Simulation summary

formula  space group  system  functional  result
YMnFeSi2  I-4m2  -  HSE  D(E) averaged from about 0.2 eV below to about 0.2 eV above E_F 0.394 states/eV per atom; spin polarization near the Fermi level 3.86 %; largest atomic spin magnetic moment 3.305 μ_B
LaRh4Sn6  I-42m  (001) surface plane, 14.4 Å film  r²SCAN  average nearest-neighbor distance ⟨d_NN⟩ 2.665 Å; film thickness t from the outermost nuclear positions 13.84 Å; shortest interatomic distance d_min 2.556 Å
AlSb  Cmcm  -  DFT-LDA  D(E) averaged from about 0.4 eV below to about 0.4 eV above E_F 0.305 states/eV per atom
Pd3Al  P4/mbm  -  PET-OMat-S (machine-learned potential)  ΔE_f -0.65 eV/atom